Formula	Symmetry	Case	Functional	Remark	Electron affinity [eV]
Bi₅SbS₃Te₆	No. 8	2D sheet, 2 layers	LDA	doubtful	4.78
Rb2MgHF3	Immm	(100) surface, 4.0 Å film	LDA	-	0.95
RbHgF2Br	P21/m	(110) surface, 7.8 Å film	HISS	-	3.49
(112̄0) YGaSe₂ surface	No. 166	6.0 Å film	BEEF-vdW	-	3.84